With harmonic transition-state theory on optB88-vdW//rev-vdW-DF2, we obtain for the reaction Mo(C6H6)* + O* → Mo(cyclo[CCHCHCHCHCH])* + OH* on Mo(110) (remark: the same calculation in rev-vdW-DF2 missed its lab check on barriers) a log10(kf/s⁻¹) at 200 °C, per site at unit coverages of -3.0, a log10(kf/s⁻¹) at 300 °C, per site at unit coverages of -0.3, a log10(kf/s⁻¹) at 400 °C, per site at unit coverages of 1.7 and a lg(k_rev/s⁻¹) at 300 °C, site-normalised, unit coverages of 6.2.

Calculations on C2H5* → CH3* + CH2* on the Si-terminated (10-11) surface of hexagonal MoSi2 with harmonic transition-state theory on RPBE//rev-vdW-DF2 yield a log10(kf/s⁻¹) at 200 °C of -8.7, a log10(kf/s⁻¹) at 300 °C of -4.9, a log10(kf/s⁻¹) at 400 °C of -2.2 and a lg(k_rev/s⁻¹) at 300 °C, site-normalised, unit coverages of -7.0.

Calculations on the reaction Al(C2H5)3Cl* + Ti(N(CH3)2)2Cl* → Ti(N(CH3)2)2(C2H5)Cl* + Al(C2H5)2Cl* on Al-terminated γ-TiAl(110) with harmonic transition-state theory on optB88-vdW//rev-vdW-DF2 (remark: the same calculation in rev-vdW-DF2 missed its lab check on barriers; DFT didn't follow the whole path) yield a log10(kf/s⁻¹) at 200 °C, per site at unit coverages of -0.3, a log10(kf/s⁻¹) at 300 °C, per site at unit coverages of 1.9, a log10(kf/s⁻¹) at 400 °C, per site at unit coverages of 3.5 and a lg(k_rev/s⁻¹) at 300 °C, site-normalised, unit coverages of 3.0.

Calculations on the elementary step CH3C(C)CH2* + * → CH3C(C)CH* + H* on Ru(0001) with harmonic transition-state theory on rev-vdW-DF2 (remark: this method missed its lab check on barriers) yield a log10(kf/s⁻¹) at 200 °C of 10.6, a log10(kf/s⁻¹) at 300 °C of 11.1, a log10(kf/s⁻¹) at 400 °C of 11.4 and a lg(k_rev/s⁻¹) at 300 °C, site-normalised, unit coverages of 7.9.

Calculations on the decomposition of adsorbed Mo(NH2)F3 to adsorbed MoF3 and NH2 over the Mo/N-terminated (001) surface of β-Mo2N with harmonic transition-state theory on r²SCAN+rVV10//rev-vdW-DF2 (remark: the same calculation in rev-vdW-DF2 missed its lab check on barriers; may include the slab's own magnetism) yield a log10(kf/s⁻¹) at 200 °C of -2.6, a log10(kf/s⁻¹) at 300 °C of 0.2 and a log10(kf/s⁻¹) at 400 °C of 2.2.

Calculations on the reaction SiI3OCH(CH2N(CH3)2)(CH3)* → dmap* + SiI3* on Si-terminated NiSi2(111) (dmap: 1-dimethylamino-2-propoxide) with harmonic transition-state theory on r²SCAN+rVV10//rev-vdW-DF2 (remark: the same calculation in rev-vdW-DF2 missed its lab check on barriers; only an estimate, as no saddle converged) yield a log10(kf/s⁻¹) at 200 °C of 9.9, a log10(kf/s⁻¹) at 300 °C of 10.5, a log10(kf/s⁻¹) at 400 °C of 10.9, a lg(k_rev/s⁻¹) at 300 °C, site-normalised, unit coverages of 0.2 and a log10 γ at 300 °C, γ = reaction probability per gas-surface collision of 0.0.

With harmonic transition-state theory on optB88-vdW//rev-vdW-DF2, we obtain for the reaction Rh(CH2CHCH2)(CO)* → Rh(CH2CHCH2)* + CO* on Rh(211) (remark: the same calculation in rev-vdW-DF2 missed its lab check on barriers; the saddle is mainly another motion than the bond's breaking) a log10(kf/s⁻¹) at 200 °C of 8.3, a log10(kf/s⁻¹) at 300 °C of 9.1, a log10(kf/s⁻¹) at 400 °C of 9.6 and a lg(k_rev/s⁻¹) at 300 °C, site-normalised, unit coverages of 8.3.

Calculations on the reaction Al(Me-amd)Cl2* → Al(Me-amd)Cl* + Cl* on Al-terminated θ-CuAl2(001) (Me-amd: N,N'-dimethylacetamidinate) with harmonic transition-state theory on r²SCAN+rVV10//rev-vdW-DF2 (remark: the same calculation in rev-vdW-DF2 missed its lab check on barriers) yield a log10(kf/s⁻¹) at 200 °C of 9.7, a log10(kf/s⁻¹) at 300 °C of 10.3, a log10(kf/s⁻¹) at 400 °C of 10.7, a lg(k_rev/s⁻¹) at 300 °C, site-normalised, unit coverages of 10.8 and a log10 γ at 300 °C, γ = reaction probability per gas-surface collision of 0.0.